{"formula": "titanium zirconium nitride (Ti4ZrN4)", "sg": "No. 87", "case": "-1.5% equibiaxial strain in (001)", "xc": "GFN1-xTB (tight binding)", "remark": "without LO-TO splitting", "highest zone-center phonon [cm-1]": 524}
{"formula": "D022 VNi3", "case": "shear strain of +1.12% between the [100] and [001] directions", "xc": "r2SCAN", "remark": "without LO-TO splitting", "highest zone-center phonon [cm-1]": 279}
{"formula": "La-Mg-Zn compound LaMgZn2", "sg": "No. 38", "xc": "PBEsol", "remark": "without LO-TO splitting", "highest zone-center phonon [cm-1]": 200}
{"formula": "vanadium tungsten germanide (VWGe4)", "sg": "No. 12", "xc": "HSE06", "remark": "without LO-TO splitting", "highest zone-center phonon [cm-1]": 285}
{"formula": "ordered Hf0.5Zr1.5Zn", "sg": "No. 99", "case": "in the unit cell of HfZr3Cu2", "xc": "HSE06", "remark": "without LO-TO splitting", "highest zone-center phonon [cm-1]": 219}
{"formula": "lanthanum copper silicide (La2CuSi)", "sg": "No. 38", "xc": "PBEsol", "remark": "without LO-TO splitting", "highest zone-center phonon [cm-1]": 295}
{"formula": "Ti-Sn compound Ti2Sn", "sg": "No. 194", "case": "+3% equibiaxial strain in (0001)", "xc": "HSE06", "remark": "without LO-TO splitting", "highest zone-center phonon [cm-1]": 302}
{"formula": "Cs2ZnI3Cl", "sg": "Immm", "xc": "PBEsol", "remark": "without LO-TO splitting", "highest zone-center phonon [cm-1]": 133}
{"formula": "Pt8B3C", "sg": "No. 89", "case": "in the unit cell of Fe8B3C", "xc": "MACE-MPA-0 (machine-learned potential)", "remark": "without LO-TO splitting", "highest zone-center phonon [cm-1]": 733}
{"formula": "barium strontium cadmium fluoride (BaSrCdF6)", "sg": "No. 44", "xc": "PBEsol", "remark": "without LO-TO splitting", "highest zone-center phonon [cm-1]": 350}
{"formula": "hexagonal delafossite ScCuO2", "case": "ε_[0001] = -1%, uniaxial", "xc": "PBEsol", "remark": "without LO-TO splitting", "highest zone-center phonon [cm-1]": 755}
{"formula": "ScGeSbS4", "sg": "R3m", "xc": "r2SCAN+rVV10", "remark": "without LO-TO splitting", "highest zone-center phonon [cm-1]": 346}
{"formula": "ZrPd3Si2", "sg": "P6/mmm", "xc": "BEEF-vdW", "remark": "without LO-TO splitting", "highest zone-center phonon [cm-1]": 387}
{"formula": "Li3PTeSe3", "sg": "No. 8", "case": "-0.75% equibiaxial strain in (100)", "xc": "r2SCAN", "remark": "without LO-TO splitting", "highest zone-center phonon [cm-1]": 429}
{"formula": "magnesium scandium nitride (MgSc2N)", "sg": "No. 166", "xc": "HSE06", "remark": "without LO-TO splitting", "highest zone-center phonon [cm-1]": 452}
{"formula": "B19 MoRh", "sg": "Pmma", "case": "+4.5% shear strain between [100] and [001]", "xc": "r2SCAN", "remark": "without LO-TO splitting", "highest zone-center phonon [cm-1]": 237}
{"formula": "B2PN", "sg": "No. 115", "xc": "HSE06", "remark": "without LO-TO splitting", "highest zone-center phonon [cm-1]": 953}
{"formula": "AsO2", "sg": "No. 15", "xc": "PBEsol", "remark": "without LO-TO splitting", "highest zone-center phonon [cm-1]": 778}
{"formula": "MoFe2Rh", "sg": "I4/mmm", "xc": "PBEsol", "remark": "without LO-TO splitting", "highest zone-center phonon [cm-1]": 250}
{"formula": "copper fluoride (CuF3)", "sg": "No. 182", "case": "(10-10) biaxial strain, ε_∥ = -3%, ε_⊥ = 0", "xc": "PET-MAD-S 1.6 (machine-learned potential)", "remark": "without LO-TO splitting", "highest zone-center phonon [cm-1]": 581}
{"formula": "Mg2SeTe", "sg": "P3m1", "xc": "r2SCAN+D3(BJ)", "remark": "without LO-TO splitting", "highest zone-center phonon [cm-1]": 302}
{"formula": "Cu-Ag-Zn compound Cu2AgZn", "sg": "No. 123", "case": "in the unit cell of Pd2AgZn", "xc": "r2SCAN", "remark": "without LO-TO splitting", "highest zone-center phonon [cm-1]": 164}
{"formula": "Lu-Zr-In compound LuZr3In2", "sg": "No. 164", "xc": "PBEsol", "remark": "without LO-TO splitting", "highest zone-center phonon [cm-1]": 195}
{"formula": "InAsS4", "sg": "No. 82", "xc": "r2SCAN", "remark": "without LO-TO splitting", "highest zone-center phonon [cm-1]": 409}